DFT-PBE run on inverse Heusler CoMn2Sb finished: E_f = 0.1 eV atom⁻¹
GW (G₀W₀@r²SCAN) run on RbKS (rubidium potassium sulfide) in Pnma finished: calculated electronic band gap = 4.3 eV
DFT-r2SCAN run on Gd-Mg-Cu compound GdMgCu2 in Fm-3m (remark: the magnetic order is undecided) finished: magnetic moment = 1.9 μ_B/atom
DFT-r2SCAN run on NbBeH7 in I4/mmm finished: magnetic moment = 0.0 μ_B/atom
DFT-PBE run on ordered Mg0.5Zn0.5F2 in I-4m2 finished: average volume per atom = 13 A^3/atom
DFT-HSE06 run on La2Lu4O9 (lanthanum lutetium oxide) in C2/m finished: calculated electronic band gap = 5.2 eV
r²SCAN+U run on Ba2MnRhO6 (barium manganese rhodium oxide) in C2/m finished: average volume per atom = 14 A^3/atom
HSEsol run on BaAgScTe3 in Cmcm finished: E_f = -1.4 eV atom⁻¹
HSEsol run on wurtzite MgSe in P63mc finished: average volume per atom = 26 A^3/atom
r²SCAN+rVV10 run on CsAsTeO6 in P312 finished: E_f = -1.5 eV atom⁻¹
r²SCAN+rVV10 run on Bi2HgSe4 (bismuth mercury selenide) in C2/m finished: density = 7.28 g cm⁻³, cohesive energy per atom = 2.73 eV atom⁻¹
DFT-r2SCAN run on VMnB8 in P2/m finished: maximum local magnetic moment = 0.56 μB, saturation magnetic polarisation Js = 0.00 T, magnitude of the spin polarization at the Fermi level = 0.0 %, FM stabilisation energy against the most favourable competing order = -6 meV per magnetic atom
r²SCAN+U+rVV10 run on K2Mn3I8 (potassium manganese iodide) in R-3m (remark: the magnetic order is undecided) finished: magnetic moment = 1.2 μ_B/atom
DFT-PBE run on K2CrTiN4 in I-4 finished: magnetic moment = 0.0 μ_B/atom
DFT-PBE run on RbPbLuF6 (rubidium lead lutetium fluoride) in P1, NM calculation finished: average volume per atom = 16 A^3/atom
r²SCAN+U run on Cu3Co3O8 (copper cobalt oxide) in R-3m finished: magnetic moment = 0.0 μ_B/atom
DFT-PBEsol run on TlAgPb2F6 (thallium silver lead fluoride) in P3m1 finished: magnetic moment = 0.0 μ_B/atom
r²SCAN+rVV10 run on Mn4CsAsTe3 in C2/m finished: E_f = -0.7 eV atom⁻¹
r²SCAN+U run on CuVF7 in C2/m finished: density = 3.38 g cm⁻³
r²SCAN+rVV10 run on Cs4Sb2O5 in Cm finished: E_f = -1.7 eV atom⁻¹
DFT-r2SCAN run on FeSb2 (iron antimonide) in Pnnm, NM calculation finished: density = 8.36 g cm⁻³, cohesive energy per atom = 3.12 eV atom⁻¹ [measured: FeSb2 (loellingite, Pnnm): density 8.16 g/cm³ (298 K)]
r²SCAN+rVV10 run on CrLiO3F in P6_3mc finished: average volume per atom = 11 A^3/atom
DFT-r2SCAN run on Nb-Ru-Pd compound NbRuPd2 in P4/mmm finished: magnetic moment = 0.0 μ_B/atom
r²SCAN+rVV10 run on La-Ru-Be compound La2Ru2Be3 in P-3m1 finished: magnetic moment = 0.0 μ_B/atom